Computed values

Al2 Ca1 O6 Zr1 (I-42m, No. 121), pressure: 5 GPa
functional: PBEsol
volume: 9.5 Å^3/atom

Hf1 O4 Si1 (Fmmm, No. 69)
functional: optB88-vdW
computed energy band gap: 4.07 eV
experiment: Hf1 O4 Si1 (amorphous): band gap 6.0 eV